First-principles data

LAK ΔSCF on r²SCAN geometries run on amorphous InGaZnO4, O atom (neighbours Zn at 1.92 Å (which has 4 O), Zn at 2.03 Å (4 O), In at 2.17 Å (6 O), In at 2.23 Å (6 O); 2.58 Å from the defect) at an O vacancy holding one H (charge +1; as H on metal; the missing O was bonded to 1 Ga and 2 Zn; nearest metals Ga at 1.7 Å, Zn at 2.2 Å, Zn at 2.3 Å, Ga at 3.2 Å and Ga at 3.4 Å) (remark: not checked against measurements; a learned potential made the glass; without the cell's charged background, about 0.2 eV higher per unit of positive charge) finished: ΔE_B(O 1s) with respect to the pristine-film O average = -0.10 eV